Simulation summary

We ran r²SCAN on Mn migration by the interstitial mechanism in MoC (P-6m2) and found that its manganese Bader net charge in the minimum-energy state is 0.18 e, its magnetic moment of Mn in the lowest-energy state is 0 μ_B, its relaxation volume Ω<sub>rel</sub> of the lowest-energy state is 14.9 Å^3 and its minimum Mn-C distance in the ground state is 1.73 angstrom.